First-principles data

Calculations on AlMe2Cl adsorbed on bare α-quartz SiO2(0001), closed by siloxane bridges (molecular adsorbate, areal density 0.70 nm⁻²) with RPBE-D3//r²SCAN+rVV10 (remark: not checked against measurements) yield an energy of adsorption from one-half of an isolated [(CH3)2AlCl]2 molecule of 0.11 eV. With rev-vdW-DF2//r²SCAN+rVV10, we obtain for the reaction InCH3(g) → InCH3* (adsorption of a growth species) on clean AlN(10-10) surface (surface cell area 1.23 nm²) (remark: not checked against measurements) an adsorption energy E_ads (negative if bound) of -1.89 eV. With HSE06-D3(BJ) on r²SCAN+rVV10 geometries, we obtain for one NH3 molecule on free-standing nanoporous graphene (one C6 ring removed, 6 pore-edge C atoms replaced by N) (remark: r2SCAN+rVV10 missed its lab check on the few such cases measured) an energy of physisorption (negative if energetically favourable) of -0.360 eV. With ωB97M-V//r²SCAN+rVV10, we obtain for AlCl3 on GaN(0001) carrying F at a 3:4 ratio to the top Ga atoms (molecular adsorbate, areal density 0.95 nm⁻²) (remark: not checked against measurements; partly dissociated, with a bond stretched by over 18%; the slab has an unscreened polarization field; at best metastable, as a reacted form is lower in r2SCAN+rVV10; a bond of the surface opens) an energy of adsorption from half an isolated Al2Cl6 molecule of -2.99 eV. With r²SCAN+rVV10 on rescaled rev-vdW-DF2 geometries, we obtain for F adsorbed on Ir(111) (1.7 × 10¹⁴ F atoms/cm², lowest-energy position) (remark: the same calculation in rev-vdW-DF2 missed its lab check on pure metals) an adsorption energy (F taken from gaseous HF minus ½ H2, negative if exothermic) of 0.16 eV. With HSE06-D3//r²SCAN+rVV10, we obtain for AlCl3 adsorbed on fluorinated monoclinic HfO2(-111), with 18.3 F per nm² (coverage 0.76 per nm², intact) (remark: not checked against measurements; the surface is metastable, as it has a lower form; a bond of the surface opens) an energy of adsorption from half an isolated Al2Cl6 molecule of -0.91 eV. Calculations on dimethylaluminum chloride on clean NiAl(110) (molecular adsorbate, areal density 1.08 nm⁻²) with vdW-DF2 (remark: the same calculation in r2SCAN+rVV10 missed its lab check) yield an energy of adsorption from one-half of an isolated [(CH3)2AlCl]2 molecule of -0.10 eV. Calculations on AlCl3 on the pristine bixbyite Y2O3 (111) surface (molecular adsorbate, areal density 0.52 nm⁻²) with ωB97M-V//r²SCAN+rVV10 (remark: not checked against measurements; at best metastable, as a reacted form is lower in r2SCAN+rVV10) yield an energy of adsorption from half an isolated Al2Cl6 molecule of -3.47 eV. Calculations on atomic O on the Ru/Si-terminated CsCl-type RuSi(110) surface (1.4 × 10¹⁴ O atoms/cm², lowest-energy position) with rev-vdW-DF2 (remark: this method missed its lab check on pure metals) yield an O adsorption energy E_ads referenced to gas-phase H2O minus H2 (negative values are exothermic) of -0.23 eV. Calculations on AlMe2Cl adsorbed on bare wurtzite ZnO(10-10) (molecular adsorbate, areal density 0.75 nm⁻²) with r²SCAN+rVV10 (remark: not checked against measurements; at best metastable, as a reacted form is lower in r2SCAN+rVV10) yield an energy of adsorption from one-half of an isolated [(CH3)2AlCl]2 molecule of -2.15 eV. Calculations on atomic H on the Nb(110) surface (1.6 H atoms/nm², most stable site) with r²SCAN+rVV10 on rescaled rev-vdW-DF2 geometries (remark: the same calculation in rev-vdW-DF2 missed its lab check on pure metals) yield a hydrogen adsorption energy E_ads referenced to gas-phase 1/2 H2 (negative values are exothermic) of -1.05 eV. With rev-vdW-DF2, we obtain for H adsorbed on Ru(10-10) (1.4 × 10¹⁴ H atoms/cm², lowest-energy position) (remark: this method missed its lab check on pure metals) a hydrogen adsorption energy E_ads referenced to gas-phase 1/2 H2 (negative values are exothermic) of -0.56 eV. Calculations on B adsorbed on Pt(111) (2.1 × 10¹⁴ B atoms/cm², lowest-energy position) with rev-vdW-DF2 (remark: this method missed its lab check on pure metals) yield an adsorption energy of B relative to gas-phase BH3 − 3/2 H2 (negative = exothermic) of -1.61 eV. With RPBE-D3(0) on r²SCAN+rVV10 geometries, we obtain for one Ne atom on free-standing graphene with a ten-atom hole (two fused rings) whose 8 rim atoms each carry one H (remark: r2SCAN+rVV10 missed its lab check on the few such cases measured) an energy of physisorption (negative if energetically favourable) of -0.058 eV. With RPBE-D3//r²SCAN+rVV10, we obtain for AlMe2Cl adsorbed on a free monolayer of MoS2, with one top S in 16 missing (molecular adsorbate, areal density 0.72 nm⁻²) (remark: not checked against measurements) an energy of adsorption from one-half of an isolated [(CH3)2AlCl]2 molecule of -0.18 eV. Calculations on BH3 on the fully Si–H terminated Si(111) surface (molecular adsorbate, areal density 0.87 nm⁻²) with r²SCAN+rVV10 (remark: not checked against measurements) yield an energy of adsorption from half an isolated B2H6 molecule of 0.25 eV.